DFT results

compound; space group; case; method; remark; result; experiment
Al3 Au2 Hf1 Pt1 Ti2; Amm2, No. 38; -; PBEsol; -; enthalpy of formation -0.7 eV/atom; -
In1 Pd3; Pm-3m, No. 221; Cr at the In position, 1 of 8 replaced; PBEsol; -; "a-axis length 3.953 Å; ⟨d⟩ from the doped site to its 12 NNs 2.741 Å; lattice volume change on a per-atom basis -1.236 %"; -
Hf2ZrSiC4; P3m1; -; HSE12s; -; calculated band gap 1.8 eV; -
Ag2HgGeTe4; I-42m; (100) surface, 6.3 Å film; HSE06; -; calculated Eg^dir 1.617 eV; -
As1 B3 N2(100) surface; I-4m2, No. 119; 7.1 Å thin film; HLE16; doubtful; electron work function 5.2 eV; -
Ni1 Sn1(10-11) surface; P6/mmm, No. 191; 8.3 Å thin film; r²SCAN; -; electron work function 4.7 eV; -
As2 Ge1 Ni5(001) surface; Immm, No. 71; 5.6 Å thin film; HISS; -; density of states within about 0.2 eV of the Fermi energy 0.491 states/eV per atom; -
BaMgSiS4; P21/m; Sb substituting for Mg, 1 in 4; PBEsol; -; substitution energy E_sub 3.7 eV; -
Au2 In1(100) surface; Cmc21, No. 36; 8.8 Å thin film; r²SCAN; doubtful: the cells may differ in a second way, such as a distortion that only some of them made, so their differences needn't come from the stated change; electron work function 4.4 eV; -
Mg1 Ni2 O4; C2/m, No. 12; neutral Ni vacancy (site 2 of 3), 28 atoms per supercell; HISS; -; "net spin magnetic moment per cell 4 μB; largest single-site spin moment (m_max) 1.730 μB"; -
wurtzite-kesterite Cu2ZnSiS4; -; B at the Si position, 1 of 4 replaced; PBEsol; -; "calculated largest energy gap near the Fermi level 1.815 eV; calculated energy of the lowest unoccupied state relative to the highest occupied state 0.000 eV"; undoped Cu2ZnSiS4 (β): band gap 3.2 eV (approximate value)
In3 Ru1 Y2(10-10) surface; P63/mmc, No. 194; 10.0 Å thin film; r²SCAN; -; γ_surf 1.0 J/m^2; -
Zr2WGe2; P4/mbm; (100) surface, 6.8 Å film; HSE06; -; density of states within about 0.2 eV of the Fermi energy 0.715 states/eV per atom; -
Ca1 Y1 Zn4; Immm, No. 71; -; r²SCAN+SOC; -; enthalpy of formation -0.4 eV/atom; -
Zr3AlN; Cmcm; Ta substituting for Zr (14-fold site), 1 in 18; rev-vdW-DF2; doubtful: it includes the strain energy of another functional's geometry; substitution energy E_sub 0.8 eV; -
ZnSe; Pmmn; (010) surface, 18.4 Å film; mBEEF; -; electron affinity (EA) 3.9 eV; ZnSe (cubic, F-43m): electron affinity 4.09 eV
Al1 Cu1 Ni1 Zr1(11-20) surface; P-6m2, No. 187; 10.3 Å thin film; MACE-MPA-0 (machine-learned potential); -; γ_surf 1.8 J/m^2; -
Hf1 Nb1 Si6 Ti1(110) surface; Imm2, No. 44; 4.6 Å thin film; HSE06; -; calculated band gap 0.0 eV; -
LiLa2NbO6; P21/c; (010) surface, 11.5 Å film; HSE06; -; ionisation energy 6.5 eV; -
Mn4PdPtNi6; C2/m; -; r²SCAN; -; "average bond length from Pt to its 12 closest atoms 2.602 Å; average bond length from Pd to its 12 closest atoms 2.603 Å"; -
Fe; P6/mmm; (11-20) surface, 7.6 Å film; MEAM (force field); -; γ_surf 2.1 J/m^2; Fe (δ, Im-3m): mean surface energy 2.08 J/m² (at the melting point)
VIr7; Fm-3m; neutral O interstitial, 32-atom cell; r²SCAN+D3(BJ); -; density of states within about 0.4 eV of the Fermi energy 0.688 states/eV per atom; -
Ni4AuS8; F-43m; neutral Au-on-Ni antisite, 26-atom cell, from the pure elements; PBEsol; -; ΔEf 1.8 eV; -
AgCu2Al2; P4/mbm; (100) surface, 7.1 Å film; HSE06; -; density of states within about 0.2 eV of the Fermi energy 0.185 states/eV per atom; -
Mn1 O8 Pt3; -; neutral Pt vacancy in a sheet, 36 atoms per supercell; r²SCAN+rVV10; not the ground state; electron affinity (EA) 7.6 eV; -
B1 Fe2 Rh6(111) surface; Fm-3m, No. 225; 8.9 Å thin film; PBEsol; -; γ_surf 2.3 J/m^2; -
Np1 Si3; P4/mmm, No. 123; Hf at the Np position, 1 of 8 replaced; HISS; doubtful; net spin magnetic moment per cell 3.392 μB; -
Cd3 Hg2 S4 Se2 Zn1; P1, No. 1; -; mTASK; -; hole eff. mass (directional harmonic avg.) 0.360 m_e; -
LaZn2As2; P-3m1; -; PBEsol; -; "density of states within about 0.2 eV of the Fermi energy 0.374 states/eV per atom; isotropic shear modulus μ (Hill approximation) 30.87 GPa; Young's modulus (Voigt–Reuss–Hill average) 81.63 GPa; C11 118.3 GPa; C12 44.09 GPa; C13 62.18 GPa"; -
CaZn; R-3m; Ni substituting for Zn, 1 in 14; r²SCAN; -; "a-axis length 4.330 Å; unit-cell edge length c 21.23 Å; ⟨d⟩ from the doped site to its 3 NNs 2.432 Å; lattice volume change on a per-atom basis -0.721 %"; -
ordered TiNbSi1.25Ge0.75; Pm, No. 6; Sb at the Si position (site 3 of 5), 1 of 10 replaced; PBEsol; -; density of states within about 0.4 eV of the Fermi energy 0.560 states/eV per atom; -
Ag1 Au2 Ga1 Sc4; R-3m, No. 166; neutral antisite Ga on the Ag sublattice, 32-site supercell, all Δμ = 0 relative to the elemental phases; r²SCAN; -; ΔEf -0.7 eV; -